First-principles data

At the r2SCAN level, Y3Ni4Ga2 (C2/m, #12) shows a plasma frequency of 3.45 eV, a rms Fermi velocity of 3.79 ×10⁵ m/s, a resistivity times mean free path of 16.9 ×10⁻¹⁶ Ω m², a lowest plasma frequency of 2.54 eV, a highest plasma frequency of 4.49 eV and a resistivity times mean free path along best axis of 10.9 ×10⁻¹⁶ Ω m².
At the r2SCAN level, BaPd2Ge (Cmcm, #63) shows a reflectance (450 nm) of 42 %, a reflectance (550 nm) of 46 %, a reflectance (633 nm) of 48 % and a reflectance (650 nm) of 49 %.
According to r2SCAN, Y4Ir2In5 (P2/m, #10) has a volume of 24.3 Å³/atom.
At the r2SCAN+U+rVV10 shifted to the HSE06 gap level, C14H18N2Ni2O14 (P-1) shows an onset of direct absorption at 1 per μm of 4.07 eV, a calculated onset above band gap of 0.03 eV, an onset of direct absorption at 10 per μm of 4.78 eV, a direct absorption at 589 nm of 0.00 per μm and an efficiency of an ideal solar cell 0.5 μm thick by direct absorption of 0.0 %.
At the r2SCAN level, HfZrFe2 (P4/mmm, #123) shows a log moment slope with log volume of 4.10 and a hydrostatic bulk modulus of 137 GPa.
At the r2SCAN shifted to the HSE06 gap level, CsLa(SO4)2 (P21/c, #14) shows a refractive index at long wavelengths of 1.61, an electronic permittivity of 2.58, a refractive index at 589 nm of 1.62, a birefringence at long wavelengths of 0.023, a birefringence at 589 nm of 0.025 and a Abbe number of 85.
At the r2SCAN level, MoMn2Pt9 (P4/mmm, #123) shows a field gradient Vzz (Mn) of 0.48 ×10²¹ V/m², a field gradient's asymmetry (Mn) of 0.00, a quadrupole coupling size (Mn) of 3.85 MHz and a highest NQR line (Mn) of 1.15 MHz.
At the r2SCAN+rVV10 shifted to the HSE06 gap level, AgHgS (C2/m, #12) shows a refractive index at long wavelengths of 2.95, an electronic permittivity of 8.72, a refractive index at 589 nm of 3.46, a birefringence at long wavelengths of 0.709, a birefringence at 589 nm of 1.214 and an onset of direct absorption at 1 per μm of 1.91 eV.
At the r2SCAN level, NdAu2Si2 (I4/mmm, #139) shows a reflectance (450 nm) of 50 %, a reflectance (550 nm) of 49 %, a reflectance (633 nm) of 49 % and a reflectance (650 nm) of 50 %.
At the r2SCAN level, Fe2B7 (Pbam) shows a shear modulus of 215 GPa, a Young's modulus of 508 GPa, a Poisson ratio of 0.18, a density of 4.83 g/cm³, a hydrostatic bulk modulus of 262 GPa and a universal anisotropy index of 0.18.
According to r2SCAN+rVV10, C15H18N2O2S (P-1, #2) has an electrons per atom (filled shells, N 2p) of 3.7, a band centre from the valence band top (filled shells, N 2p) of -6.10 eV, an electrons per atom (filled shells, S 3p) of 4.4 and a band centre from the valence band top (filled shells, S 3p) of -1.23 eV.
At the r2SCAN level, Zr6AlN (R-3, #148) shows an interband ε2 (0.5 eV) of 62, an interband ε2 (0.75 eV) of 48, an interband ε2 (1 eV) of 34, an interband ε2 (1.25 eV) of 31, an interband ε2 (1.5 eV) of 27 and an interband ε2 (2 eV) of 20.
At the r2SCAN level, CoNi7 (Fm-3m, #225) shows a volume of 10.6 Å³/atom.
According to r2SCAN+rVV10, La6Bi5Se (C2/m, #12) has a states at the Fermi level of 0.24 per eV per atom.
At the r2SCAN level, TeSe2O6 (P21/c, #14) shows a gap slope with pressure of -85.4 meV/GPa, a calculated gap slope with log volume of 2.30 eV, a calculated least direct gap slope with log volume of 0.47 eV and a hydrostatic bulk modulus of 27.0 GPa.
According to r2SCAN, LiSrAmTeO6 (Pc, #7) has a hole mass (at 25° from [101]) of 3.4 m_e, a hole mass (at 10° from [10−1]) of 7.0 m_e and a hole mass (along b) of 7.7 m_e.
According to r2SCAN, Ca2Pt5Cu2In (P4/mbm, #127) has an interband ε2 (0.5 eV) of 90, an interband ε2 (0.75 eV) of 58, an interband ε2 (1 eV) of 31, an interband ε2 (1.25 eV) of 27, an interband ε2 (1.5 eV) of 25 and an interband ε2 (2 eV) of 19.
At the r2SCAN+rVV10 level, Ba6AlSb2 (P-62m) shows a log moment slope with log volume of 3.68 and a hydrostatic bulk modulus of 22.0 GPa.
According to r2SCAN+U, LiAgPuCl6 (P-31c, #163) has a volume of 25.0 Å³/atom.
According to r2SCAN+rVV10, C12H4F6 (C2/c) has an energy above hull of 293 meV/atom, a cohesive energy of 5.42 eV/atom and a density of 1.95 g/cm³.
At the r2SCAN level, LaPdSn3 (Pmn21) shows a states at the Fermi level per eV per atom of its element (La 5d) of 0.27, a states at the Fermi level per eV per atom of its element (La 4f) of 0.091, a states at the Fermi level per eV per atom of its element (Pd 4d) of 0.091, a states at the Fermi level per eV per atom of its element (Sn 5s) of 0.034 and a states at the Fermi level per eV per atom of its element (Sn 5p) of 0.21.
According to r2SCAN, Hf3ZrN2 (P-3m1) (remark: metallic, and in good metals electrons carry most of the heat) has a bulk over shear modulus of 1.78, a longitudinal sound speed of 5.21 km/s, a transverse sound speed of 2.95 km/s, a mean sound speed of 3.28 km/s, a Debye temperature of 390 K and a minimum lattice thermal conductivity of 0.99 W/(m K).
According to r2SCAN+rVV10, Sn3GeSe4 (Pm, #6) has an electrons per atom (filled shells, Se 4p) of 4.4 and a band centre from the valence band top (filled shells, Se 4p) of -3.03 eV.
At the r2SCAN shifted to the HSE06 gap level, AcMg2TaN4 (Pmn21, #31) shows a refractive index at long wavelengths of 2.31, an electronic permittivity of 5.35, a refractive index at 589 nm of 2.40, a birefringence at long wavelengths of 0.049, a birefringence at 589 nm of 0.054 and a Abbe number of 21.
According to r2SCAN+rVV10 shifted to the HSE06 gap, CsRbVS3 (C2/m) has a refractive index at 589 nm (along b) of 2.03, a refractive index at 589 nm (at 13° from a) of 2.26 and a refractive index at 589 nm (at 50° from c) of 2.51.
According to r2SCAN, ScMgGaAl (Pmmm, #47) has a field gradient Vzz (Al) of -2.26 ×10²¹ V/m², a field gradient's asymmetry (Al) of 0.84, a quadrupole coupling size (Al) of 8.01 MHz and a highest NQR line (Al) of 2.18 MHz.
At the r2SCAN+rVV10 shifted to the HSE06 gap level, C16H17NO4 (P21) shows a refractive index at long wavelengths of 1.69, an electronic permittivity of 2.85, a refractive index at 589 nm of 1.72, a birefringence at long wavelengths of 0.170, a birefringence at 589 nm of 0.184 and a Abbe number of 30.
At the r2SCAN level, TaFe4 (I4/m) (remark: metallic, and in good metals electrons carry most of the heat) shows a bulk over shear modulus of 2.74, a longitudinal sound speed of 5.06 km/s, a transverse sound speed of 2.51 km/s, a mean sound speed of 2.81 km/s, a Debye temperature of 358 K and a minimum lattice thermal conductivity of 1.0 W/(m K).
According to r2SCAN, Pd4TlSb2As (Imm2, #44) has a mean Bader charge (Pd) of -0.28 e, a mean Bader charge (Tl) of 0.33 e, a mean Bader charge (Sb) of 0.42 e and a mean Bader charge (As) of -0.04 e.
At the r2SCAN+rVV10 level, Tl2InSnBr5 (Cmc21, #36) shows a mean Bader charge (Tl) of 0.69 e, a mean Bader charge (In) of 0.71 e, a mean Bader charge (Sn) of 1.18 e and a mean Bader charge (Br) of -0.65 e.
According to r2SCAN, ScNi3CuB (P6/mmm, #191) has an interband ε2 (3 eV) of 13 and an interband ε2 (5 eV) of 7.6.
According to r2SCAN, SrGaAl (P4/nmm, #129) has a mean Bader basin volume (Sr) of 22.0 Å³, a mean Bader basin volume (Ga) of 35.7 Å³ and a mean Bader basin volume (Al) of 16.8 Å³.